Simulation summary

The etch step (*N)2(*NH)SiF + HCl(g) → (*N)2SiClF···*NH2 (HCl adding across the Si-N back bond (to *NH)) on amorphous Si3N4 with 4.3 NH2 and 4.3 NH per nm² (at the Si that starts bonded to F at 1.61, N at 1.70, N at 1.78 and N at 1.82 Å, 1.16 nm² cell) was studied in RPBE//r2SCAN+rVV10 (remark: not checked against measurements; a proton is already shared or passed in the adsorbed state; one patch of a glass that a learned potential made; one site of one small amorphous model; the surface is metastable, as it has a lower form), where its pre-reaction adsorption energy (negative = favorable) equals -0.61 eV.

The reaction O-H* + WF6 → O-WF5* + HF (first ligand exchange) on α-quartz SiO2(10-10) with 7.6 vicinal silanols per nm² (1.31 nm² cell) was studied in rev-vdW-DF2//r2SCAN+rVV10 (remark: not checked against measurements), where its adsorption energy prior to reaction, negative for binding equals -0.24 eV, its energy of the separated products relative to the separated reactants equals 0.27 eV, its ΔE$_{rxn}$ from the separated reactants to the adsorbed products, prior to desorption equals 0.36 eV and its product desorption energy equals -0.09 eV.

Within RPBE//r2SCAN+rVV10, the reaction SiH2Br2(g) → SiH2Br* + Br* (dissociative adsorption) at two bonded surface atoms (bare Ge and bare Ge) on otherwise H-covered Ge(110) (1.36 nm² cell) (remark: not checked against measurements) is found to have an adsorption energy prior to reaction, negative for binding of 0.23 eV and a reaction energy from separated reactants to product of -0.65 eV.

The reaction O-H* + Ta(NMe2)5 → O-Ta(NMe2)4* + HNMe2 (first ligand exchange) on Si(100)-(2×1) fully terminated by H–Si–Si–OH dimers, all oriented the same way along the row (1.18 nm² surface cell) was studied in rev-vdW-DF2//r2SCAN+rVV10 (remark: not checked against measurements), where its adsorption energy prior to reaction (negative values indicate binding) equals -0.85 eV, its reaction energy with reactants and products at infinite separation equals -1.27 eV, its reaction energy ΔE at the best site sampled, with reactants and products at infinite separation equals -1.59 eV, its energy of the adsorbed products relative to the separated reactants, prior to desorption equals -2.19 eV and its gaseous product desorption energy equals 0.93 eV.